DFT (r2SCAN) run on BiZnO2F in P4mm finished: me* in the ab plane = 0.35 m_0, electron effective mass along the c axis = 0.54 m_0
r2SCAN+rVV10 run on CsNa2TlCl6 in R3 finished: me* in the ab plane = 1.2 m_0, electron effective mass along the c axis = 3.0 m_0
r2SCAN+rVV10 run on C20H6F10N2 in P-1 finished: conduction-band effective mass 26° off the bc-plane normal = 0.64 m_0, electron mass 14° off the [1−10] direction = 1.7 m_0, effective mass of electrons at an angle of 14° to the normal of the ab plane = 12 m_0
DFT (r2SCAN) run on Cm(CN2)F in Cmcm finished: me*[010] = 1.2 m_0, electron effective mass along the c axis = 1.2 m_0, me* along a = 2.4 m_0
r2SCAN+rVV10 run on Cs2RbPaSe4 in P2/m finished: me*[010] = 2.7 m_0, [101]-direction electron mass = 23 m_0
DFT (r2SCAN) run on Ba2RuIrO6 in R-3m finished: me* in the ab plane = 4.8 m_0
r2SCAN+U run on Ti3GeO7 in P21/m finished: me*[010] = 0.86 m_0, me* along a = 4.4 m_0, electron effective mass perpendicular to the ab plane = 43 m_0
r2SCAN+rVV10 run on Na3GaAs2 in Ibam finished: me* along a = 0.53 m_0, electron effective mass along the c axis = 0.60 m_0, me*[010] = 0.61 m_0
DFT (r2SCAN) run on NaTl3Zn2F8 in P-3m1 finished: me* in the ab plane = 0.73 m_0, electron effective mass along the c axis = 0.50 m_0
DFT (r2SCAN) run on Fr3Al2H9 in P63/mmc finished: me* in the ab plane = 0.51 m_0, electron effective mass along the c axis = 0.44 m_0
r2SCAN+rVV10 run on C15H11I2MnN3 in C2/c finished: me*[010] = 5.0 m_0, electron effective mass at 6° from the a axis = 33 m_0
r2SCAN+rVV10 run on Ca5MnSe6 in C2/m finished: effective mass of electrons at an angle of 6° to the normal of the ab plane = 0.56 m_0, conduction-band effective mass normal to that direction = 0.49 m_0
DFT (r2SCAN) run on PdO2 in Pnnm finished: me*[010] = 1.2 m_0, electron effective mass along the c axis = 2.0 m_0, me* along a = 2.8 m_0
DFT (r2SCAN) run on Li4TiTcO6 in C2 finished: me*[010] = 2.2 m_0, me* along a = 3.2 m_0
r2SCAN+U run on wolframite-type nickel molybdate in P2/c finished: electron effective mass along the c axis = 1.8 m_0, me*[010] = 2.0 m_0, me* along a = 4.4 m_0
r2SCAN+rVV10 run on C14H18BrNO4S in P21 finished: me*[010] = 24 m_0, me* (5° from [001]) = 27 m_0